Simulation summary

[r²SCAN] Cu7Ni3 (Cm, no. 8): density of states within about 0.2 eV of the Fermi energy = 0.570 states/eV per atom